hexagonal niobium diboride (space group P6/mmm), interstitial Fe diffusion; RPBE on r2SCAN geometries (remark: not checked against measurements); activation energy for migration within the (001) plane 2.02 eV; migration barrier in all three dimensions 2.54 eV; formation energy of the highest transition state for Fe migration, referenced to bulk Fe 6.90 eV; ΔE (true interstitial − most stable form, on a host atom's site) 1.78 eV; migration barrier for purely interstitial diffusion, without occupying a host lattice site 0.25 eV
the gas-phase abstraction Cu(iPr-amd) + O → Cu(CH3CH(CH3)NC(CH3)NC(CH3)CH3) + OH, iPr-amd: N,N'-diisopropylacetamidinate; transition-state theory with Eckart tunneling on ωB97M-V//ωB97X-D3(BJ) (remark: not checked against measurements; in ωB97M-V at 300 °C it's limited by collisions, so only an upper bound; overstated, as the saddle lies below the reactants; the pair may be trapped as a complex); log10 P<sub>rxn</sub> (per collision, T = 100 °C, high-pressure limit) 0.0; log10 P<sub>rxn</sub> (per collision, T = 200 °C, high-pressure limit) 0.0; log10 P<sub>rxn</sub> (per collision, T = 300 °C, high-pressure limit) 0.0; log10 P<sub>rxn</sub> (per collision, T = 400 °C, high-pressure limit) 0.0
OsAl (space group Pm-3m), Rh migration by the vacancy mechanism, on Al's site, paired with a vacancy of Al; PBEsol on r2SCAN geometries (remark: the same calculation in r2SCAN missed its lab check; a lower, disordered structure isn't counted; an upper bound); extrinsic diffusion activation energy (fixed vacancy concentration) 3.63 eV
Pt2Si (space group I4/mmm), in shear on (011) along [100], other stresses relaxed; r2SCAN; relative volume change at 8.3% shear strain 0.5 %
4H-polytype SiC(000-1) with a single H on each top C atom, after it has adsorbed 12.2 O per nm², in-plane supercell area: 0.98 nm2; r2SCAN+rVV10 (remark: a rebuilt layer, which a real surface needn't reach; on the hexagonally stacked one of this polytype's two terraces; this method missed its lab check on level shifts); change in vacuum level on surface modification, aligned to the potential in the slab interior 0.23 eV
fluorine-passivated Si(100)-2×1 surface with a single F on every dimer atom, C atom (in C4F5; bonded to 2 C, and to Si of the surface) of reacted hexafluorobutadiene (split into C4F5 (on Si) and F (on Si)), surface concentration Γ = 0.85 nm⁻²; PBEsol ΔSCF on r2SCAN+rVV10 geometries (remark: not checked against measurements; other products may be lower); C 1s XPS binding-energy shift vs. the C with 2 C and F neighbors in gas-phase C<sub>4</sub>F<sub>6</sub> -3.31 eV
monoclinic Hf<sub>0.5</sub>Zr<sub>0.5</sub>O<sub>2</sub> (P21/c) alloyed with Ge and Ce at 6.25% and 6.25% of the metal sites, respectively, unstressed, disorder represented by a single Hf<sub>14</sub>Zr<sub>14</sub>Ge<sub>2</sub>Ce<sub>2</sub>O<sub>64</sub> quasirandom cell; PBEsol (remark: not checked against measurements); energy above the polar orthorhombic phase (Pca2_1) -37.3 meV per formula unit
lanthanum in place of an ruthenium atom in amorphous Ru<sub>70</sub>Ta<sub>30</sub>, averaged over sites; RPBE on r2SCAN geometries (remark: not checked against measurements; a learned potential made the glass; only 1 site gave a value; sites were chosen for an easy hop of the host's atom); vacancy-mediated migration barrier into an adjacent Ru vacancy 0.18 eV